Simulation summary

crystal; space group; case; functional; remark; formation energy [eV]
Al7P2As3Sb2; R3m; neutral Al vacancy (site 4 of 7), pure-element reservoirs, 56-atom supercell; r2SCAN; -; 4.13
CdIn4Sb4Se; Cm; neutral Sb vacancy (site 1 of 4), pure-element reservoirs, 30-atom supercell; PBEsol; -; 2.10
Sc3ZrPd12; P4/mmm; neutral Zr on the Pd site (site 2 of 5), pure-element reservoirs, 32-atom supercell; r2SCAN+SOC; doubtful: it includes the strain energy of another functional's geometry; 1.86
Ca3Ga5; P21/m; neutral H interstitial, 32-atom cell, Ga-rich; r2SCAN+D3(BJ)-ATM; -; -0.20
CaPd4Ga2Al; R-3m; neutral Al on the Ga site, pure-element reservoirs, 32-atom supercell; r2SCAN-L; doubtful: it includes the strain energy of another functional's geometry; -0.49
Co7Ge; Pmm2; neutral Ge vacancy, in the germanium-rich limit, using a cell of 32 atoms; r2SCAN; -; 1.82
Co2AgAl2; R3m; neutral Co on the Ag site, pure-element reservoirs, 35-atom supercell; BLYP; doubtful: it includes the strain energy of another functional's geometry; -0.10
MgCdZn6O8; P3m1; neutral O vacancy (site 3 of 4), pure-element reservoirs, 32-atom supercell; r2SCAN; -; 4.77